DFT results

Crystal & Space group & System & Method & Smallest-magnitude principal value of the ¹⁴N hyperfine tensor [MHz] & ¹⁴N principal hyperfine coupling constant (middle by magnitude) [MHz] & Principal ¹⁴N hyperfine coupling constant of largest magnitude [MHz] & Core-polarization correction to the ¹⁴N Fermi-contact hyperfine coupling [MHz] \\
\hline
wurtzite aluminium nitride & - & C$_{N}$, charge 0, spin 1/2, about Cs symmetry, nucleus: N with 4 Al at 1.89 to 1.92 Å, 3.01 Å from the atom with the most spin, mean of 2 alike & HSE06 & 2.84 & 2.90 & 11.0 & -2.56 \\
β-trisilicon tetranitride & P6$_3$/m & Al$_{Si}$-C$_{Si}$, charge 0, spin 1/2, about C1 symmetry, nucleus: N with 2 Si at 1.72 Å, with the most spin & HSE06 & -10.8 & -11.5 & 97.4 & -35.8 \\